Computed values

Q³ α-cristobalite SiO₂(101) surface (4.9 SiOH nm⁻²), band of the antisymmetric deformation of CH3 bonded to O (6 modes per cell) at the reacting site before the step O-Hf(OMe)3* → O-HfH(OMe)2* + H2C=O (earlier: Hf(OMe)4 monomer binds at O-H and loses OMe as MeOH), computational cell 1.6 nm² in area; rev-vdW-DF2 (remark: such values missed their lab check in r2SCAN+rVV10); ω_harm (intensity-weighted mean) 1442 cm⁻¹